Computed values

Task: estimate the the study of a defect (r2SCAN, against HSE06's band edges) result for Na_i in cubic ordered In1.5Ga0.5O3 [#206].
Answer: defect's formation energy in mid-gap, under the growth that favours it 0.74 eV and interstitial's formation energy in mid-gap, from its element -0.74 eV

Task: estimate the r2SCAN+rVV10 result for orthorhombic Y6BiS4 [#63].
Answer: density 5.62 g/cm³, energy above competing phases 11 meV/atom, cohesive energy 5.61 eV/atom and states at Fermi level 0.61 per eV per atom